1. monoclinic TiCu$_7$Au$_2$ [C2/m, #12]: DFT (r2SCAN) density 11.12 g/cm³, mean distance to the nearest neighbour 2.611 Å, lattice constant a 8.360 Å, lattice constant b 3.734 Å, lattice constant c 8.486 Å, β of the conventional cell 91.50 °
2. monoclinic ordered InP$_{0.4}$As$_{0.2}$Sb$_{0.4}$ [Cm, #8], point defect Se$_{\mathrm{P}}$, 1 out of 6: DFT (PBEsol) theoretical gap between filled and empty levels 0.000 eV
3. hexagonal ordered GaTe$_{0.5}$S$_{0.5}$ [P6$_3$mc, #186]: rVV10 formation energy -0.47 eV per atom
4. LiMnPt2Sn2 [P-4m2]: SevenNet-l3i5 (machine-learned potential) bulk modulus 86 GPa
5. monoclinic PtPd$_6$Ag$_2$(100) slab [C2/m, #12], film thickness 12.4 Å: PET-MAD-S 1.6 (machine-learned potential) surface energy 1.56 J/m²
6. rhombohedral PdNiCu$_2$(11$\bar{2}$0) slab [R$\bar{3}$m, #166], film thickness 6.5 Å: DFT (r2SCAN) (remark: doubtful: it includes the strain energy of another functional's geometry) surface energy 1.79 J/m²
7. tetragonal ordered CdSe$_{0.5}$Te$_{0.5}$(100) slab [P4/nmm, #129], film thickness 6.2 Å: r²SCAN+D4 work function 4.91 eV
8. tetragonal ThNiSi(110) slab [I4$_1$md, #109], film thickness 7.1 Å: r²SCAN+rVV10 surface energy 1.84 J/m²
9. Hg3S2F2 [I213], neutral Hg vacancy, 28-atom cell: hybrid DFT (HSE06) (remark: doubtful: the cell, or its vacuum, may be too small for this result) mean outward shift of the defect site's first shell of neighbours 0.524 Å, largest shift of a host atom 0.828 Å
10. tetragonal Ti$_3$TaIn$_2$(110) slab [P4/mmm, #123], film thickness 7.0 Å: DFT (r2SCAN) mean distance to the nearest neighbour 2.807 Å, distance between the film's outermost nuclei 4.910 Å, shortest distance between two atoms 2.686 Å
11. ScInZnSe3 [P21/m], neutral Zn vacancy, 24-atom cell: hybrid DFT (HSE06) theoretical widest gap near the Fermi level 1.345 eV, theoretical gap between filled and empty levels 0.000 eV
12. O1-NiO$_2$, point defect Ge$_{\mathrm{O}}$, 1 out of 18: r²SCAN50 theoretical widest gap near the Fermi level 4.484 eV, theoretical gap between filled and empty levels 4.484 eV